hybrid DFT (HSE06) predicts that Ca2ZnHgAs2 (Cm) has a mixing enthalpy with respect to C2/m CaZnAs and C2/m CaHgAs of -20.55 meV atom⁻¹.